Simulation summary

PBE0+D3(BJ)-ATM run on BiSbTe2Se (R3m, No. 160) (remark: doubtful: it includes the strain energy of another functional's geometry) finished: energy of mixing from BiSbTe3 and BiSbSe3 in the R3m structure = 5.285 meV/atom